Calculated properties

When ilmenite TiSnO₃ is calculated with r2SCAN with independent particles and HSE06's gap, at long wavelengths, the long-wavelength birefringence in the independent-particle approximation is 0.111 and the independent-particle refractive index in the long-wavelength limit is 2.23.
We ran r2SCAN+rVV10 with independent particles and HSE06's gap, at long wavelengths on Cs2PdCl4 in P4/mmm and found that its long-wavelength birefringence in the independent-particle approximation is 0.149 and its independent-particle refractive index in the long-wavelength limit is 1.68. When Cs2PdCl4 (phase not stated) is measured, the refractive index is 1.72 (at 589 nm, in the basal plane).
When I5 K1 Sn2 in #140 is calculated with r2SCAN+rVV10 with independent particles and HSE06's gap, at long wavelengths, the long-wavelength birefringence in the independent-particle approximation is 0.112 and the independent-particle refractive index in the long-wavelength limit is 2.52.
We ran r2SCAN+rVV10 with independent particles and HSE06's gap, at long wavelengths on Br3 O1 Y1 in #36 and found that its long-wavelength birefringence in the independent-particle approximation is 0.609 and its independent-particle refractive index in the long-wavelength limit is 2.07.
When Cd1 Cs2 Se4 Ti1 in #15 is calculated with r2SCAN with independent particles and HSE06's gap, at long wavelengths, the long-wavelength birefringence in the independent-particle approximation is 0.063 and the independent-particle refractive index in the long-wavelength limit is 2.21.
We ran r2SCAN+rVV10 with independent particles and HSE06's gap, at long wavelengths on C1 La2 N4 in #166 and found that its long-wavelength birefringence in the independent-particle approximation is 0.093 and its independent-particle refractive index in the long-wavelength limit is 2.39.
When Cs2ScInBr6 in Fm-3m is calculated with r2SCAN+rVV10 with independent particles and HSE06's gap, at long wavelengths, the long-wavelength birefringence in the independent-particle approximation is 0.000 and the independent-particle refractive index in the long-wavelength limit is 1.93.
We ran r2SCAN+rVV10 with independent particles and HSE06's gap, at long wavelengths on Br2 Ga1 in #52 and found that its long-wavelength birefringence in the independent-particle approximation is 0.040 and its independent-particle refractive index in the long-wavelength limit is 2.03.
We ran r2SCAN+rVV10 with independent particles and G0W0's gap, at long wavelengths on As1 Na1 Te2 in #166 and found that its long-wavelength birefringence in the independent-particle approximation is 0.885 and its independent-particle refractive index in the long-wavelength limit is 4.23.
We ran r2SCAN+rVV10 with independent particles and HSE06's gap, at long wavelengths on I3 Na1 Sn1 in #161 and found that its long-wavelength birefringence in the independent-particle approximation is 0.029 and its independent-particle refractive index in the long-wavelength limit is 2.41.
We ran r2SCAN+rVV10 with independent particles and HSE06's gap, at long wavelengths on Ag1 Cs1 O2 in #63 and found that its long-wavelength birefringence in the independent-particle approximation is 0.573 and its independent-particle refractive index in the long-wavelength limit is 1.98.
When Rb2Pt3S4 in Fmmm is calculated with r2SCAN+rVV10 with independent particles and HSE06's gap, at long wavelengths, the long-wavelength birefringence in the independent-particle approximation is 0.133 and the independent-particle refractive index in the long-wavelength limit is 2.50.